First-principles data

The (11-1) surface plane of Bi4MnFe3O12 in P1 was studied in DFT-r2SCAN, where its E_surf equals 0.71 J/m2.
The (001) surface of YFe2Al in Pmma was studied in DFT-r2SCAN, where its work function Φ equals 3.52 eV.
Sr8Fe3N8 in C2/m was studied in DFT-r2SCAN, where its ρ equals 4.56 g/cm3, its E_hull (compound itself excluded from the hull) equals 13 meV per atom, its E_coh per atom equals 4.29 eV/atom and its DOS at the Fermi level equals 0.19 per eV per atom.
Ca2BiF in P2_1/c was studied in r2SCAN+rVV10, where its atomic volume equals 25.9 Å³/atom.
Hf3Zr2Ni2 in C2/m was studied in DFT-r2SCAN, where its formation energy from the elements equals -0.27 eV/atom.
The (041) surface plane of Zr3S in Cmcm was studied in DFT-r2SCAN, where its E_surf equals 1.48 J/m2.
Within r2SCAN+rVV10, the (100) surface plane of HgCd2Te2Se in Cmc2_1 is found to have an E_surf of 0.31 J/m2.
Within DFT-r2SCAN, YAl7N8 in Cm is found to have a formation energy from the elements of -1.52 eV/atom.
Within the RPA on formation and cohesion (on r2SCAN's orbitals), LiLaAlGe2 in I-4m2 is found to have a RPA formation energy of -0.61 eV/atom.
The (10-11) surface plane of Ca2PH in R-3m was studied in DFT-r2SCAN (remark: perhaps lowered by a distortion), where its E_surf equals 0.49 J/m2.
The (10-13) surface plane of EuZnSi in P6_3/mmc was studied in DFT-r2SCAN, where its E_surf equals 1.11 J/m2.
The (10-12) surface plane of Ti7Ni3 in P6_3mc (no spin) was studied in DFT-r2SCAN, where its E_surf equals 2.04 J/m2.
V13Rh3 in Pm-3m (double counting: fixed, bands: r2scan, kelvin: 600) was studied in r2SCAN+DMFT at 600 K with a fixed double counting, where its magnetic-ion share of the DMFT DOS at the gap edge where that share is smaller (0 if gapless or if a wide band sets the gap) equals 0.00 %.
Within r2SCAN+rVV10, K3GeTe3 in C2/c is found to have a ρ of 3.70 g/cm3, an E_hull (compound itself excluded from the hull) of -48 meV per atom and an E_coh per atom of 3.00 eV/atom.
Within G₀W₀@r2SCAN (with r2SCAN's spin-orbit coupling added), POBr2F in Pnma is found to have a calculated smallest direct gap from G0W0 with spin-orbit coupling of 7.64 eV and a calculated direct QP gap minus fundamental QP gap (G_0W_0, SOC included) of 0.00 eV.
The (211) surface plane of Zr4TaAl3 in I4/mcm was studied in DFT-r2SCAN, where its E_surf equals 1.98 J/m2.